When Mg3Cu2In in #123 is calculated with r2SCAN, the wavenumber of the lowest-lying optical phonon at the Brillouin zone centre (negative if imaginary) is 60.29 cm^-1.

When Li6TePo2 in #71 is calculated with r²SCAN+D3(BJ)-ATM (remark: doubtful), the electron effective mass m* is 0.35 m_e.

When trigonal selenium in #152 (under uniaxial strain of +2% in the [0001] direction) is calculated with r²SCAN+D3(BJ), the mean ε_trans is -1.394 %.

Measurements on Li2ZrO3 (C2/c) find a formation enthalpy of -3.0405 eV/atom (298.15 K). We ran HSE06 on Li2ZrO3 in Cmmm and found that its heat of formation is -2.85 eV/atom.

When SrCaZr2O6 in #26 is calculated with r2SCAN, the wavenumber of the lowest-lying optical phonon at the Brillouin zone centre (negative if imaginary) is 102.8 cm^-1, the ⟨ε_∞⟩ is 4.258 and the static refractive index n(0) averaged over directions is 2.063.

When MgInAlTe4 in #82 (under uniaxial strain of +1% in the [100] direction) is calculated with r2SCAN, the V/N is 34.4 Å³/atom.

When BaAg2Si2 in #139 is calculated with r²SCAN+SOC, the heat of formation is -0.27 eV/atom.

When Al4S4TeSe in #8 is calculated with HISS (remark: doubtful: it includes the strain energy of another functional's geometry), the ΔE_mix vs. C2/m Al2S2Se and C2/m Al2S2Te is 4.262 meV/atom.

When PtRh in #59 is calculated with HISS (remark: doubtful), the ⟨v_F⟩ is 4.315 10⁵ m/s.

We ran PBEsol on GaAl2B2As5 in #44 and found that its compression modulus is 90 GPa.

We ran rSCAN on Pb3S2BrCl in #8 and found that its reciprocal of the direction-averaged inverse hole effective mass is 0.387 m_e.

We ran PBEsol on CdInAsS in #160 and found that its compression modulus is 57 GPa.

We ran revTPSS on Ti5Ir in #123 (remark: doubtful: it includes the strain energy of another functional's geometry) and found that its heat of formation is -0.31 eV/atom.

We ran mBEEF on MgCdSi2Sb2As2 in #5 and found that its reciprocal of the direction-averaged inverse hole effective mass is 0.232 m_e and its ΔE_mix vs. I-4 MgCdSi2As4 and I-4 MgCdSi2Sb4 is 26.98 meV/atom.

We ran PBEsol on Sr4SbAs3H4 in #8 and found that its G_H is 20.31 GPa, its modulus of elasticity (Hill average) is 50.99 GPa, its ω_max(Γ) of the simulation cell is 1862 cm^-1, its ΔE_mix vs. P21/m SrAsH and P21/m SrSbH is 11.40 meV/atom, its Poisson's ratio (Voigt–Reuss–Hill average) is 0.255 and its longitudinal sound velocity v_l (polycrystalline) is 3.771 km s⁻¹.

When cubic BaFeO3 in Pm-3m is calculated with r²SCAN+SOC, the near-Fermi-level density of states (DOS, window half-width ≈ 0.2 eV) is 0.138 states/eV per atom, the largest local magnetic moment (spin contribution) is 3.449 μB and the maximum absolute m_orb over all atomic sites is 0.015 μB.